DFT results

When monoclinic GaPd6CaSr (space group Cm) is calculated with DFT-PBEsol, the heat of formation is -0.59 eV per atom.
We ran DFT-PBEsol on the (10-10) surface of PbSe (space group P63/mmc) (7.3 Å film) and found that its specific surface energy is 0.29 J/m^2.
We ran SevenNet-l3i5 (machine-learned potential) on BaSrTl2I6 (space group R3) and found that its polycrystalline shear modulus in the Voigt-Reuss-Hill approximation is 2.29 GPa, its VRH-averaged elastic modulus E is 6.49 GPa, its c11 is 17.33 GPa, its c12 is 13.15 GPa, its c13 is 11.60 GPa and its c33 is 12.66 GPa.
When cubic InRhNbNa (space group F-43m) is calculated with DFT-HSE06, the longitudinal sound speed in the polycrystalline material is 5.052 km s⁻¹, the transverse elastic wave velocity in the polycrystal is 2.609 km s⁻¹ and the Debye temperature from elastic constants is 339.1 K.
When the (110) surface of VPdAu (space group I4mm) (3.9 Å film) is calculated with DFT (LDA), the WF is 4.80 eV.
We ran PBEsol+D3 on Cd2HgSSe2 (space group I-4m2) and found that its volume is 26.9 Å3/atom.
When Pd substituting for Co in tetragonal CoY2MgC (space group P4/mmm) (doped with 16.7% palladium) is calculated with HISS, the electronic DOS in a window of about ±0.4 eV centered on the Fermi energy is 0.423 states/eV per atom.
We ran DFT-r2SCAN on rhombohedral Ni2PdPt (space group R-3m) and found that its longitudinal sound speed in the polycrystalline material is 4.963 km s⁻¹, its transverse elastic wave velocity in the polycrystal is 2.632 km s⁻¹ and its Debye temperature from elastic constants is 369.8 K.